ordered YSc₀.₅In₀.₅N₂ in Pmm2 by PET-OMat-S (machine-learned potential) => Voigt–Reuss–Hill shear modulus 93.78 GPa, VRH Young's modulus 236.1 GPa, Poisson's ratio (Hill) 0.259, aggregate compressional wave velocity V_P 6.911 km/s, transverse elastic wave velocity in the polycrystal 3.942 km/s, Debye temperature derived from elastic moduli 547.2 K
W₃Si₂ in P4/mbm, keeping the Nb₃Si₂ lattice by PET-OMat-S (machine-learned potential) => Voigt–Reuss–Hill shear modulus 33.53 GPa, VRH Young's modulus 93.44 GPa, c11 189.7 GPa, c12 117.2 GPa, c13 133.1 GPa, c33 166.8 GPa